Crystal & Symmetry & Case & Theory & Remark & Result \\
\hline
Fe & Fm-3m & V substituting for Fe, 1 in 27 & PBEsol+DMFT & - & largest lasting moment of a d shell in the paramagnet 0.725 μB; largest instantaneous moment of a d shell 1.954 μB \\
VNb$_2$TaO$_8$ & Imm2, orthorhombic & - & MACE-MPA-0 (machine-learned potential) & not the ground state & shear modulus (Hill average) 66.99 GPa; Young's modulus (Hill average) 178.9 GPa; Poisson's ratio (Hill average) 0.336; longitudinal speed of sound in a polycrystal 6.590 km/s; transverse speed of sound in a polycrystal 3.279 km/s; elastic Debye temperature 476.9 K \\
actinium oxychloride & P4/nmm, tetragonal & neutral Ac-site vacancy (VAc), 24-atom cell, from the pure elements & DFT-PBEsol & - & defect formation energy 13.68 eV \\
Co$_4$NiCu & P$\bar{6}$, hexagonal & Mn substituting for Cu (MnCu), 1 in 6 & DFT-PBEsol & - & density of states within about 0.4 eV of the Fermi level 1.057 states/eV per atom; spin polarisation near the Fermi level -56.74 %; largest spin moment on one atom 2.654 μB \\
LiSr2SiO4F & P21/m & Pt substituting for Li, 1 in 4 & MS0 & doubtful: it includes the strain energy of another functional's geometry & substitution energy 6.82 eV \\
cubic perovskite strontium ferrate(IV) & Pm$\bar{3}$m, cubic & vanadium substituting for Fe, 1 in 7 & DFT-r2SCAN & - & lattice constant a 3.836 Å; mean distance from the doped site to its 6 nearest neighbours 1.875 Å; change in volume per atom 0.715 % \\
LaZrPd$_6$ & P4/mmm, tetragonal & neutral Pd-site vacancy (VPd) (next to 4 La and 8 Pd), 32-atom cell & DFT-HSE06 & - & density of states within about 0.4 eV of the Fermi level 0.162 states/eV per atom \\
Y3Ir2NiAl3 & P-62m & (10-10) surface, 17.9 Å film & DFT-HSE06 & doubtful: it includes the strain energy of another functional's geometry & surface energy 1.60 J/m2 \\
trisilver tetroxide & - & (010) surface slab, about 9 Å thick, with N for the outermost O & DFT-r2SCAN & - & computed band gap 0.00 eV \\
MgHg$_2$SSe$_2$ & Cmc2$_1$, orthorhombic & (010) facet, 10.9 Å film & DFT-HSE06 & - & surface energy 0.26 J/m2 \\
Fe$_2$Co$_2$PtNi$_3$ & Pmm2, orthorhombic & neutral Co-site vacancy (VCo) (next to 2 Co, 4 Fe, 4 Ni and 2 Pt), 32-atom cell & DFT-r2SCAN & - & density of states within about 0.4 eV of the Fermi level 0.631 states/eV per atom; spin polarisation near the Fermi level -58.51 %; net spin moment of the cell 47.62 μB; largest spin moment on one atom 3.299 μB \\
Ti$_4$FePd$_3$ & P4/mmm, tetragonal & (110) facet, 8.0 Å film & HSE12s & - & density of states within about 0.2 eV of the Fermi level 0.666 states/eV per atom \\
Zr7TiSi4 & Amm2 & - & PET-OMat-S (machine-learned potential) & - & bulk modulus 123 GPa \\
SrMgZnGe2 & I-4m2 & neutral Mg vacancy, 25-atom cell, from the pure elements & r2SCAN+SOC & doubtful: it includes the strain energy of another functional's geometry & defect formation energy 0.87 eV \\
YMn3Al2Ga2O12 & C2/m & - & DFT (LDA) & not the ground state & largest spin moment on one atom 3.911 μB \\
LaRhSn$_2$ & Cmcm, orthorhombic & (100) facet, 4.5 Å film & DFT-r2SCAN & - & density of states within about 0.2 eV of the Fermi level 0.580 states/eV per atom \\
CuSn2As3 & Cc & Si substituting for As (site 2 of 3), 1 in 18 & DFT-r2SCAN & - & substitution energy 0.73 eV \\
RuCuAl$_3$ & I4mm, tetragonal & (110) facet, 6.6 Å film & DFT-r2SCAN & - & mean distance to the nearest neighbour 2.541 Å; distance between the film's outermost nuclei 4.615 Å; shortest distance between two atoms 2.463 Å \\
Sc3In2AlN6 & P2/m & - & DFT-r2SCAN & - & lattice constant a 5.515 Å; lattice constant b 3.160 Å; lattice constant c 7.784 Å \\
Ru$_2$PtCuAl$_2$ & Cmmm, orthorhombic & - & DFT-r2SCAN & - & energy of formation -0.53 eV/atom \\
Co2NiAl3 & P3m1 & - & DFT-HSE06 & - & computed band gap 0.00 eV \\
Ti$_5$Pt$_4$Pd & P4/mmm, tetragonal & (110) facet, 7.9 Å film & DFT-PBEsol & - & computed band gap 0.00 eV \\
PdNiCu2 & R-3m & (11-20) surface, 6.5 Å film & DFT-HSE06 & - & computed band gap 0.00 eV \\
Zr$_4$NbGa$_3$ & I4/mcm, tetragonal & (101) facet, 7.0 Å film & DFT-PBEsol & - & density of states within about 0.2 eV of the Fermi level 1.139 states/eV per atom \\
Pd$_5$Au$_7$ & C2/m, monoclinic & (100) facet, 6.4 Å film & DFT-PBEsol & - & surface energy 1.53 J/m2 \\
lanthanum titanium trioxide & C2/m, monoclinic & (001) facet, 11.7 Å film & DFT-r2SCAN & - & electron affinity 2.53 eV \\
IrCoCuSi & F$\bar{4}$3m, cubic & Au substituting for Cu (AuCu), 1 in 8 & DFT-r2SCAN & - & substitution energy 2.12 eV \\
Pb2HgS2I2 & C2/m & (010) surface, 11.1 Å film & DFT-PBEsol & - & electron affinity 3.64 eV \\
Ba$_4$YO$_5$ & I4, tetragonal & - & SOGGA & - & density of states within about 0.4 eV of the Fermi level 0.231 states/eV per atom \\
InGaNAs & R3m, rhombohedral & (11$\bar{2}$0) facet, 5.6 Å film & DFT (LDA) & - & computed band gap 0.21 eV \\
ordered RbMg$_{0.5}$Cd$_{0.5}$F$_3$ & Fm$\bar{3}$m, cubic & - & DFT-PBEsol & - & lowest optical phonon at the zone centre (negative if imaginary) 70.04 cm⁻¹ \\
SnAg2BeS4 & I-4 & - & DFT-HSE06 & - & computed band gap 2.19 eV \\